DFT results

Crystal  Case  Theory  Remark  Result
a free-standing (100) film of 6 cation layers cut from cubic (Fm-3m) HfO2  with 1 H2O taken up on each face per 25 Å² cell  r2SCAN+rVV10  not checked against measurements; the film left that phase as it relaxed, and what it became depends on the search; sensitive to the arrangement of H; the k-mesh can miss a band edge  energy from the valence band maximum to the vacuum level (average of both surfaces) 6.77 eV; E$_{vac}$ − E$_{CBM}$ averaged over both faces 2.09 eV; calculated E$_{g}$ (counting any surface states) 4.68 eV
α-cristobalite SiO2(101) with 4.9 single silanols per nm²  band of the rock of CH3 bonded to Si (mixed with the antisymmetric Si-C stretch of CH3 bonded to Si; the 2nd highest in wavenumber of 3 such; 2 modes per cell) at the reacting site after the step O-H* + SiMe3(NMe2) → O-SiMe3* + HNMe2, 1.6 nm² cell  DFT-PBEsol  such values missed their lab check in r2SCAN+rVV10; the product may have lower forms  intensity-weighted mean harmonic frequency 745 1/cm